Calculated properties

| Formula | System | Theory | Remark | Result |
|---|---|---|---|---|
| Ru(0001) (clean surface) | reaction AlEt3 → AlEt2* + Et* (AlEt3 = triethylaluminium) at a full inhibitor layer of (dimethylamino)trimethylsilane (bound by SiMe3(NMe2) → SiC5H14N* + ½ H2; 1.9 per nm²), lateral cell area: 1.57 nm² | rev-vdW-DF2//r2SCAN+rVV10 | not checked against measurements; the inhibitors move aside, over an unknown barrier; the top may be a constrained point on the way into the layer | ΔETS (vs. separated reactants) 0.16 eV |
| amorphous HfO2 with 6.7 OH per 100 Å² of surface | reaction Hf(NEtMe)4 → HfC12H32N4(H)* (in which the surface's O-H bond parts, with what it took from the surface in brackets; Hf(NEtMe)4 = tetrakis(ethylmethylamido)hafnium) at a full inhibitor layer of acetylacetone (enol) (bound by Hacac + OH* → C5H7O2* + H2O; 3.3 per nm²), less one molecule per cell,, lateral cell area: 1.19 nm² | rev-vdW-DF2//r2SCAN+rVV10 | not checked against measurements; one patch of a glass that a learned potential made | ΔETS (vs. separated reactants) 0.33 eV; ETS(inhibited) − ETS(uninhibited), each at its best site 1.56 eV |
| non-crystalline Al2O3 with an areal fluorine density of 7.2 atoms nm⁻² | reaction F* + MoOCl4 → MoOFCl4* (bound by one of its O in the place of that F), lateral cell area: 1.11 nm² | r2SCAN+rVV10 | this method missed its lab check on barriers; one patch of a glass that a learned potential made; the slab has a lower form | ΔETS (vs. separated reactants) -0.19 eV |
| hydrogenated a-SiCN containing 39 atom % H (Si36N22C28H54 supercell) | reaction Si-C + H2 → Si-H + H-C of one molecule with one Si-C bond, attack at the Si of one SiN2C2 unit, 1.92 Å bond picked for low saddle-point energy, leaving C attached to 1 H and 3 Si at 93°, 102° and 146° to this bond | r2SCAN on r2SCAN+rVV10 geometries | barely checked against measurements; the glass is a bond-switching model; other bonds change too; probably about 0.2 eV too low, to judge by coupled cluster on molecules | E(TS) − E(free molecule) − E(empty glass) 1.84 eV; barrier height from the molecule's lowest-energy configuration adjacent to the bond 1.87 eV |
| α-cristobalite SiO2(101) with 4.9 single Si-OH groups per nm² | reaction O-Zr(NMe2)3* + H → O-Zr(NMe2)2* + HNMe2 (ligand's removal by a hydrogen atom; following O-H* + Zr(NMe2)4 → O-Zr(NMe2)3* + HNMe2; the grafted Zr is bonded to one O and one OH of the surface), 1.63 nm² slab cell | ωB97M-V//r2SCAN+rVV10 | not checked against measurements; a lower path may exist | relative energy of the transition state (zero = separated reactants) -0.25 eV |
| Mo(110) (clean surface) | reaction Mo(NtBu)2(NMe2)2 → Mo(NtBu)2(NMe2)* + NMe2* (Mo(NtBu)2(NMe2)2 = bis(tert-butylimido)bis(dimethylamido)molybdenum) at a full inhibitor layer of (dimethylamino)trimethylsilane (bound by SiMe3(NMe2) → SiC5H14N* + ½ H2; 2.0 per nm²), lateral cell area: 1.54 nm² | rev-vdW-DF2//r2SCAN+rVV10 | not checked against measurements; the inhibitors move aside, over an unknown barrier | ΔETS (vs. separated reactants) 1.28 eV; Ea from the adsorbed state 2.36 eV; ETS(inhibited) − ETS(uninhibited), each at its best site 5.30 eV |
| hydroxylated monoclinic ZrO2(-111) with 4.5 bridging OH/nm² | reaction O-H* + SiH(NMe2)3 → O-SiH(NMe2)2* + HNMe2 (first ligand exchange), 1.33 nm² slab cell | ωB97M-V//r2SCAN+rVV10 | r2SCAN+rVV10 missed its lab check on barriers | relative energy of the transition state (zero = separated reactants) -0.58 eV; reverse activation energy from the adsorbed products 0.73 eV; overall reaction barrier, maximum energy rise from any state to a subsequent state, including product desorption 0.61 eV |
| amorphous Si3N4 film surface with NH2 and NH site densities of 4.3 and 4.3 nm⁻², respectively | reaction [C3H4F3S]* + MoO2Cl2 → Cl* + [C3H4F3S]MoO2Cl at a full inhibitor layer of CF3C2H4SH (bound by CF3C2H4SH + NH2* → C3H4SF3* + NH3; 3.4 per nm²), less one molecule per cell,, lateral cell area: 1.16 nm² | HSE06-D3(BJ)//r2SCAN+rVV10 | not checked against measurements; a higher saddle may lie on the way; a lower path may exist; an unconfirmed saddle; its edge-sharing tetrahedra may be unusually reactive; one patch of a glass that a learned potential made; the reference layer relaxed to a lower form; the slab has a lower form | ΔETS (vs. separated reactants) 0.53 eV; Ea from the adsorbed state 1.44 eV |